| Crystal | Space group | System | Theory | Result | measured |
|---|---|---|---|---|---|
| CaMg30TiO32 | P4/mmm | - | r2SCAN+U | ΔE_f -3.0 eV per atom | - |
| Tm8SiP6 | Fm-3m | - | DFT-r2SCAN | shear modulus of elasticity 60 GPa; Young's modulus E 145 GPa | - |
| Co2AlGe2 | No. 156 | - | r2SCAN+rVV10, harmonic | lowest optical phonon frequency ω_opt(Γ) in r2SCAN (< 0 if imaginary) 162 cm-1; maximum Γ-point phonon frequency ω_max (r²SCAN, no non-analytic term correction) 377 cm-1; r2SCAN frequency of the softest cell-doubling mode (imaginary shown as negative) 96 cm-1; r²SCAN minimum phonon frequency (negative if imaginary, otherwise set to 0) 0 cm-1; ω_max (r2SCAN) 383 cm-1; r²SCAN mean phonon frequency 219 cm-1 | - |
| RbNbO3 (rubidium niobate) | No. 8 | - | DFT-r2SCAN | total magnetic moment per atom 0.0 μB/atom | - |
| PdO2 (palladium dioxide) | No. 136 | - | DFT-HSE06 | calculated lowest direct bandgap 0.57 eV; crystal density 7.39 g/cm^3 | density = 7.44 g/cm³ (rutile, powder, pycnometric) |
| AlNb3O6 | No. 182 | - | DFT-r2SCAN | shear modulus of elasticity 132 GPa; Young's modulus E 319 GPa | - |
| ordered CdSn0.25Ge0.5Si0.25As2 | No. 81 | - | r2SCAN+rVV10 | crystal density 5.49 g/cm^3; decomposition energy ΔE_d (compound minus competing phases) 6 meV per atom; cohesive energy 3.04 eV per atom | - |
| Zr8Tc | No. 12 | - | DFT-r2SCAN | crystal density 6.87 g/cm^3; decomposition energy ΔE_d (compound minus competing phases) 23 meV per atom; cohesive energy 5.83 eV per atom; N(E_F) 0.90 per eV per atom | - |
| Mn4Fe3Co8Al | No. 221 | - | DFT-r2SCAN | shear modulus of elasticity 123 GPa; Young's modulus E 304 GPa | - |
| Pt6AlSn | No. 225 | gap: HSE06 | r2SCAN, with independent particles | absorber thickness for OD = 3 at λ = 193 nm 62 nm; index of refraction of the film at 193 nm 2.07; film k at 193 nm 1.70 | - |
| HfAl4C4 | R3m | - | DFT-r2SCAN | ΔE_f -0.3 eV per atom | - |
| NaLi2Sn | No. 225 | - | DFT-r2SCAN | volume per atom 20 Å³ per atom | - |
| BeSiN2 (beryllium silicon nitride) | No. 29 | (110) surface | r2SCAN+rVV10 | IP 5.9 eV | - |
| Be5Te3Se2 | I-4m2 | - | DFT-HSE06 | calculated lowest direct bandgap 2.71 eV | - |
| Zr2AlN | No. 194 | - | G₀W₀@r2SCAN | G0W0 quasiparticle lifetime of electrons 2 eV above the Fermi level 7.6 fs; electron IMFP at 2 eV (G0W0) 3.1 nm; electron IMFP at 5 eV (G0W0) 0.6 nm; G0W0 quasiparticle lifetime of holes 2 eV below the Fermi level 5.5 fs; hole IMFP at 2 eV (G0W0) 1.8 nm | - |
| ThNb2WO10 | Cmm2 | - | r2SCAN+rVV10 | total magnetic moment per atom 0.0 μB/atom | - |